* Nb1 O4 V1 (space group #11), +6.75% shear, axes [001] and [100]: AM05 magnetization M 0.33 Bohr magnetons per atom
* Ir3Fe (space group Cmcm), +2% biaxial strain in the (001) plane, other dimensions held: N12 magnetization M 0.00 Bohr magnetons per atom
* Ce1 Sc1 Si1 (space group #139): PBEsol+SOC magnetization M 0.29 Bohr magnetons per atom
* C2 Fe2 Sm1 (space group #139), biaxial ε$_∥$ = +1.5%, (100) plane: PBEsol magnetization M 1.08 Bohr magnetons per atom
* Co5 Mn1 P1 (space group #123): PBEsol magnetization M 0.29 Bohr magnetons per atom
* Bi2 K1 O6 Ru1 (space group #146): TASK magnetization M 0.30 Bohr magnetons per atom
* Al10 Ti1 W1 (space group #149): HSE06 (remark: doubtful) magnetization M 0.11 Bohr magnetons per atom
* Fe1 I3 Rb1 (space group #194), ↑↑↓↓ spin order: HSE06 magnetization M 0.00 Bohr magnetons per atom
* Ge1 Mn1 Rh1 Ru1 (space group #216), biaxial ε$_∥$ = -3%, (001) plane: LDA magnetization M 0.96 Bohr magnetons per atom
* Co2 Fe2 Ga1 (space group #166): r2SCAN magnetization M 1.74 Bohr magnetons per atom
* Cu2 Fe1 Ga1 O4 (space group #187), +1.5% shear, axes [1$\bar{1}$00] and [0001]: r2SCAN magnetization M 0.62 Bohr magnetons per atom
* CdCr2GeO6 (space group R3): PBEsol magnetization M 0.60 Bohr magnetons per atom
* Sc2NiGaO6 (space group R3), on the lattice of Sc2NiAlO6: optB88-vdW magnetization M 0.10 Bohr magnetons per atom
* FeGe2 (space group P4/mmm), spins ferromagnetic: MS0 magnetization M 0.60 Bohr magnetons per atom
* Cu4 Mg1 Mn1 Zn2 (space group #123), biaxial ε$_∥$ = +3%, (100) plane: LDA magnetization M 0.00 Bohr magnetons per atom
* Ni4 Sn1 (space group #166): TM magnetization M 0.38 Bohr magnetons per atom